Calculated properties

When a neutral Ge monovacancy (V_Ge) in Heusler LiPd2Ge (32-atom supercell) is calculated with rSCAN, the density of states within about 0.4 eV of the Fermi level is 0.438 states/eV per atom.